r2SCAN+SOC gives F3 Li3 Mo1 O3 (#146) (+2% (0001) biaxial strain) an average volume per atom of 10 Å^3/atom.

HSE12 gives As1 Bi2 Se1 (#12) a calculated bandgap energy of 0.0 eV.

HISS gives Al1 C1 Ti2 (#166) (remark: without LO-TO splitting) a highest optical phonon frequency at Γ of 683 1/cm.

PBEsol gives Be2 Hg1 Mg1 Te4 (#156) a hole effective mass (harmonic mean over directions) of 0.235 mₑ, a Hill-averaged shear modulus GH of 16.22 GPa, a Hill Young's modulus EH of 43.52 GPa, an elastic stiffness c11 of 68.43 GPa and an elastic stiffness c12 of 29.00 GPa.

r2SCAN gives Cs2 H4 Pd1 (#136) a low-frequency dielectric constant of 6.

HSE06+D3(BJ) predicts that Ga5 In3 S3 Se5 (#156) (+0.75% (0001) biaxial strain) has an average volume per atom of 24 Å^3/atom.

optPBE-vdW predicts that Co1 Ru1 W6 (#200) has a ΔEf of 0.1 eV per atom.

LDA+U predicts that Cl4 Rb2 Zn1 (#139) has a conduction-band effective mass of 0.47 mₑ.